the m-HfO2(-111)-supported W_5 cluster (bare support) (lowest-energy isomer identified, without surface reaction) was studied in PBEsol (remark: the same calculation in r2SCAN+rVV10 missed its lab check; rests on an intact structure that is metastable against reacting with the surface), where its energy gain per atom on clustering of isolated adatoms (positive if clustering is favorable) equals 3.36 eV, its reaction energy for cluster(N) → cluster(N−1) + isolated adatom, all adsorbed equals 4.39 eV, its energy per atom relative to the bulk metal equals 2.97 eV, its energy released per atom on forming the adsorbed cluster from free gas-phase atoms (positive if exothermic) equals 6.17 eV and its splitting energy into 3-atom + 2-atom adsorbed clusters equals 5.23 eV.

OH⁻-mediated Si–O bond scission in the SiO2 model cluster Si(OH)2F-OSi(OH)3 in water (1 further explicit water, etchant at 1 mol/L, associative path) was studied in ωB97M-V/SMD//B3LYP-D4 (remark: this method missed its lab check; the change with temperature is unreliable; with so few waters the separated reactants lie too high, so the etchant seems too reactive), where its activation free energy at 80 °C (largest rise from the reactants or any earlier minimum) equals 39.3 kJ mol⁻¹ and its log10 k (Eyring, per bond, k in s⁻¹, 80 °C, 1 M etchant) equals 7.1.

Within r2SCAN+rVV10//rev-vdW-DF2, the reaction Mo((CH3)3CNH)(NH)* → Mo((CH3)3CN)(NH)* + H* on Mo/N-terminated β-Mo2N(001) (remark: the same calculation in rev-vdW-DF2 missed its lab check; the barrier may be too low, as DFT didn't follow the whole path) is found to have a forward activation barrier from the adsorbed reactant of 0.81 eV.

Within ωB97M-V//ωB97X-D3(BJ), gaseous SnH2(CO) (name: carbonyldihydridotin) (remark: not checked against measurements) is found to have a VIE of 8.60 eV, an adiabatic ionization potential of 8.15 eV, an adiabatic electron affinity (AEA) of 0.72 eV and an anion vertical electron detachment energy (VEDE) of 1.24 eV.

the dissociation of adsorbed NH into adsorbed H and N on Rh(111) with 4.0 preadsorbed C atoms per nm² (1.01 nm² of surface per periodic cell) was studied in harmonic transition-state theory on RPBE//rev-vdW-DF2, where its 300 °C reverse rate constant per site at unit coverages, log10(k/s⁻¹) equals 5.6.

Within RPBE ΔSCF on r2SCAN+rVV10 geometries, a surface Ni atom (bonded to 4 Si, and to C of the adsorbate; 0.3 Å above the adsorbate-free surface's top heavy atom) beside intact adsorbed CO on clean (010) face of orthorhombic NiSi (Pnma, shortest axis b) (adsorbed at an areal density of 0.89/nm²) (remark: its lab check passed, but had no case like this; the thin slab distorts; the surface is metastable, as it has a lower form; its calibration, in a metal, may not carry over) is found to have a Ni 2p3/2 core-level binding energy relative to EF (calibrated against one experimental peak) of 853.65 eV.

cleavage of the CrCl2–Cl bond in gas-phase CrCl3 was studied in B2GP-PLYP-D3(BJ)//ωB97X-D3(BJ) (remark: not checked against measurements), where its ΔE_diss(0 K) equals 2.87 eV.

trigonal SiO2 (space group P3121, trigonal) (α-quartz structure, uniaxial tension along [0001], all other stress components relaxed) was studied in PBEsol (remark: not checked against measurements; in r2SCAN an instability sets in before the peak), where its critical engineering strain εc at peak tensile stress equals 45 %.

Within HSE06 on r2SCAN geometries, an O atom (bonded to 3 In and 1 Ga; 3.18 Å from the defect) at interstitial H (charge +1; as a hydroxyl; nearest metals In at 2.6 Å, In at 2.7 Å, In at 2.7 Å, Zn at 2.7 Å and Zn at 3.6 Å) in low-density a-InGaZnO4 (ρ = 5.24 g/cm³) (remark: such values missed their lab check; a learned potential made the glass) is found to have a ¹⁷O C_Q of -2.58 MHz.

A Ga atom (bonded to 5 O and 1 H; to 5 O without the defect; 1.76 Å from the defect) at interstitial H (charge -1; as H on metal; nearest metals Ga at 1.7 Å, Ga at 1.8 Å, Ga at 3.2 Å, Ga at 3.3 Å and Ga at 3.6 Å) in a-Ga-Zn-O (cation ratio Ga:Zn = 2:1) was studied in r²SCAN (remark: not checked against measurements; a learned potential made the glass; usually not the lowest form at this charge; includes a lasting rearrangement of the glass; without the cell's charged background, about 0.2 eV higher per unit of positive charge; with the core hole its sign may differ), where its initial-state chemical shift of the Ga 1s binding energy from its mean in the defect-free film equals 0.26 eV and its initial-state ΔBE(Ga 1s) vs. the same atom without the defect equals -0.07 eV.

Within DD-RSH-CAM, molybdenum incorporated on the antimony sublattice (Mo_Sb) in rhombohedral Sb2Te3 (space group R-3m, rhombohedral) (remark: this method missed its lab check) is found to have an only stable charge state q of 0.00 e.

the gas-phase reaction In(acnac)3 → In(acnac)2 + acnac (acnac: 4-methylamino-3-penten-2-onato) was studied in a collision-limit estimate on PBE0-D3(BJ) (remark: not checked against measurements), where its log10 k∞ (s⁻¹), upper bound, 200 °C equals -15.9, its log10 k∞ (s⁻¹), upper bound, 300 °C equals -9.3 and its log10 k∞ (s⁻¹), upper bound, 400 °C equals -4.7.